First-principles data

We ran HISS+SOC on AgAuGa2Se4 (space group I-4) and found that its volume is 24.4 Å³/atom. We ran DFT (PBEsol) on ZnPdAu6 (space group I4/mmm) (same cell size and shape as CdPdAu6) (remark: doubtful) and found that its density of states within about 0.2 eV of the Fermi level is 0.330 states/eV per atom. When Mo2PdTe3Se3 (space group R3) is calculated with r²SCAN+rVV10, the computed band gap is 0.00 eV. When orthorhombic ZnGeN2 (space group Pna2_1) (uniaxial [100] strain of -1%) is calculated with DFT (r2SCAN), the static dielectric constant is 10.0. When Zn2HgBiI3 (space group Pm) is calculated with DFT (LDA) (remark: doubtful: it includes the strain energy of another functional's geometry), the formation energy is -0.39 eV/atom. We ran DFT (PBEsol) on AgAuAs2O4 (space group Pm) and found that its formation energy is -0.67 eV/atom. When La3SbAs2 (space group Immm) is calculated with DFT (PBEsol), the lowest optical phonon at the zone centre (negative if imaginary) is 74.46 cm⁻¹. When Pt4Pd3In (space group I4/mmm) (on the lattice of Pt4Pd3Al) is calculated with hybrid DFT (HSE06), the computed band gap is 0.00 eV. We ran hybrid DFT (HSE06) on GaAl2Sb3 (space group I-4m2) (under 0.5 GPa) and found that its computed smallest direct gap is 1.424 eV. When Al2B3P4Sb (space group R3m) (same cell size and shape as Al2B3P4As) is calculated with PET-OMAD-S (machine-learned potential) (remark: without LO-TO splitting), the highest zone-center phonon is 789 cm-1. We ran DFT (r2SCAN) on NbRhPtCu (space group I-4m2) and found that its resistivity from phonons at 300 K (in the basal plane) is 12.69 μΩ cm, its resistivity from phonons at 300 K (along c) is 6.959 μΩ cm, its electron-phonon coupling constant λ is 0.227 and its electrons' mean free path at 300 K is 11.66 nm. We ran rVV10 on VZr2S3Se3 (space group P3m1) and found that its volume is 22.9 Å³/atom.